amorphous oxide of Ga and Zn in the atomic ratio 2:1, Ga atom (bonded to 4 O; 3.52 Å from the defect) at an O vacancy (charge 0; the missing O was bonded to 2 Ga and 1 Zn; nearest metals Ga at 1.4 Å, Ga at 1.7 Å, Zn at 2.3 Å, Ga at 3.1 Å and Ga at 3.1 Å) / LAK on r2SCAN geometries (remark: such values missed their lab check; a learned potential made the glass) / C_Q (e²qQ/h) of ⁷¹Ga 25.5 MHz
Hf1 O4 Zr1 [Pc], Mn-on-Hf substitution, polar orthorhombic phase, Hf and Zr in alternate (001) planes, charge -2, spin 5/2, about C1 symmetry, nucleus: O with 1 Hf at 2.08 Å, 2 Zr at 2.11 to 2.20 Å and 1 Mn at 2.34 Å, 2.34 Å from the atom with the most spin / HSE06 / oxygen-17 hyperfine interaction tensor eigenvalue closest to zero -4.52 MHz / ¹⁷O principal hyperfine coupling constant (middle by magnitude) -4.82 MHz / oxygen-17 hyperfine interaction tensor eigenvalue farthest from zero -8.30 MHz / core-polarisation term of the isotropic ¹⁷O HFCC 0.57 MHz
Si diffusion along the coincidence interface of Rh(111) with bcc Ta(110), matched at 6:5 surface cells, rotated by 19.5°, Ta strained by -0.4% and -2.4% / PBEsol (remark: the same calculation in r2SCAN missed its lab check; an idealized interface; metastable, as the host can rebuild around the defect) / E_seg relative to the most stable bulk Rh site (negative = bound) -0.10 eV
cubic In1 P1 [F4̄3m], O on P's site at the In core of the perfect 60° dislocation, Burgers vector 1/2⟨110⟩, line along ⟨110⟩, glide plane (111), core structure: glide set, with a 5/7 ring and a single period, one defect per 16.7 Å of line / r2SCAN (remark: this method missed its lab check in Si; includes the potential of a charged line, which depends on the cell) / Eb to the dislocation (q = +1, Eb > 0 attractive) 0.75 eV
first intermediate in the aqueous cleavage of the In-O bond of In(OH)2(H2O)-OSi(OH)3 (a cluster model of a silicate of In) by HF2⁻, 3 further explicit waters, etchant at 1 mol/L, a path on which the metal first binds the new group; at this point: with the bond whole and a new group other than water on the metal / ωB97M-V/SMD//B3LYP-D4 / WBI of the In–O bond to the leaving group 0.40 / q_IAO(central In) 1.59 e / intrinsic atomic orbital (IAO) charge of the departing oxygen -1.06 e / Wiberg bond order (WBO) of the new indium–fluorine bond 0.43
a-SiO₂ (4.1 OH/nm²), band of the symmetric Si-O stretch of OH bonded to Si (one mode per cell) at the reacting site after the step O-H* + SiMe3Cl → O-SiMe3* + HCl, simulation cell of 1.5 nm² / r2SCAN+rVV10 (remark: one small patch, and a learned potential made the glass; the product may have lower forms) / average length of the stretching bonds 1.623 Å / Cartesian IFC between the bonded atoms in the bond direction 26.7 eV/Å² / contribution of the assigned motion to the band 64 %
reaction SiF₃(SiH₂CH₃) + H₂O → SiH₃(CH₃) + SiF₃(OH) in aqueous solution, in pure water, 1 M undissociated molecules, continuum solvation only / ωB97M-V/SMD//B3LYP-D4 (remark: checked against only a few measurements) / free-energy change ΔG from reactants to products at 25 °C -118.2 kJ mol⁻¹ / electronic energy difference ΔEel (products minus reactants) -101.2 kJ mol⁻¹
Pb monomer on bare GaN(101̄0) / transition-state theory on HSE06//r2SCAN+rVV10 with r2SCAN+rVV10's prefactor (remark: the same calculation in r2SCAN+rVV10 missed its lab check on barriers; assumes that the spin changes freely along the path) / hopping rate per path in the second easiest direction at 25 °C 1.1e-09 s⁻¹ / hopping rate per path in the second easiest direction at 100 °C 2e-05 s⁻¹ / hopping rate per path in the second easiest direction at 250 °C 1.5 s⁻¹ / hopping rate per path in the second easiest direction at 400 °C 770 s⁻¹
amorphous In-Ga-Zn oxide (In:Ga:Zn = 1:2:1), O atom (bonded to 1 In and 2 Ga; 3.39 Å from the defect) at interstitial H (charge -1; as a hydroxyl; nearest metals Zn at 2.5 Å, Zn at 2.5 Å, Ga at 2.6 Å, Ga at 2.6 Å and Ga at 2.9 Å) / r2SCAN (remark: not checked against measurements; a learned potential made the glass; metals trap two of the electrons, and in HSE06 such forms are almost never as stable as charge +1; includes a lasting rearrangement of the glass; without the cell's charged background, about 0.2 eV higher per unit of positive charge; with the core hole its sign may differ) / O 1s XPS binding energy shift (initial-state approximation) referenced to the mean of all O sites in the defect-free film -0.23 eV / initial-state ΔBE(O 1s) vs. the same atom without the defect 0.23 eV
reconstructed amorphous InGaZnO₄ with OH, recoil ejection of In from the surface, primary knock-on atom In, 2.19 Å deeper than the outermost atom, 6 In–O bonds to the slab, directed along the normal toward vacuum, 1.16 nm² cell, 0 K / PBEsol on r2SCAN geometries (remark: not checked against measurements; a learned potential made the glass) / rigid dissociation energy for loss of neutral In (no atoms relaxed) 12.10 eV
rutile SnO₂ [P4₂/mnm], Sb-on-Sn substitution adjacent to an In-on-Sn substitution, charge +1, spin 1/2, about Cs symmetry, nucleus: Sn with 6 O at 1.99 to 2.15 Å, 2.15 Å from the atom with the most spin / DD-PBE0 on HSE06 geometries (remark: the isotropic part lacks core polarization) / ¹¹⁹Sn isotropic hyperfine parameter 115 MHz / anisotropic part (A∥ − a)/2 of the ¹¹⁹Sn hyperfine interaction 4.47 MHz
aqueous cleavage of the Si-Si bond of SiH(OSiH3)2-SiH3 (a cluster model of silicon's native oxide) by acid hydrolysis with H3O⁺, extra explicit H2O: 3, etchant: 1 mol/L, pathway: direct, no adduct / ωB97M-V/SMD//B3LYP-D4 (remark: this method missed its lab check; probably too high, as the hydronium must stay beside the bond) / ΔG‡ component at 25 °C from the electronic energy in vacuum 134.7 kJ mol⁻¹ / continuum solvation term of the activation Gibbs energy ΔG‡ at 25 °C -42.7 kJ mol⁻¹ / zero-point component ΔE_ZPE of the Gibbs activation energy at 25 °C 3.9 kJ mol⁻¹ / thermal enthalpy component of the free energy barrier at 25 °C -5.7 kJ mol⁻¹ / entropy correction (-TΔS) to the Gibbs activation energy at 25 °C 68.6 kJ mol⁻¹